First-principles data

rev-vdW-DF2 predicts that VMoPt12Pd2 (I4/mmm, no. 139) (remark: doubtful: it includes the strain energy of another functional's geometry) has an enthalpy of formation of -0.2 eV/atom.
SevenNet-0 (machine-learned potential) gives NiBi4 (P4/nbm, no. 125) an enthalpy of formation of 0.0 eV/atom.
hybrid DFT (HSE06) gives GaAlS2Se (Cm, no. 8) an enthalpy of formation of -0.9 eV/atom.
r²SCAN+D3(BJ)-ATM+SOC predicts that Cd2HgS3 (Cmc21, no. 36) has an enthalpy of formation of -0.7 eV/atom.
DFT (r2SCAN) predicts that Sc2Ti2Sn2O (I4/mmm, no. 139) has an enthalpy of formation of -1.3 eV/atom.
PET-OMat-S (machine-learned potential) predicts that Ir2Co3 (I4/mmm, no. 139) has an enthalpy of formation of 0.1 eV/atom.
MACE-MPA-0 (machine-learned potential) predicts that Sr2OTe (Cmcm, no. 63) has an enthalpy of formation of -2.2 eV/atom.
r²SCAN+SOC predicts that Sc6MoAs2 (P-62m, no. 189) has an enthalpy of formation of -0.8 eV/atom.
MACE-MPA-0 (machine-learned potential) gives RbNa2H3 (Immm, no. 71) an enthalpy of formation of -0.2 eV/atom.
SevenNet-0 (machine-learned potential) gives Ti2V3Si4 (P21/c, no. 14) an enthalpy of formation of -0.7 eV/atom.
PET-OMat-S (machine-learned potential) gives PbCdSn2Te4 (Pmmm, no. 47) an enthalpy of formation of -0.3 eV/atom.
DFT (PBEsol) predicts that ordered WHf0.5Ti0.5SiGe3 (C2, no. 5) has an enthalpy of formation of -0.3 eV/atom.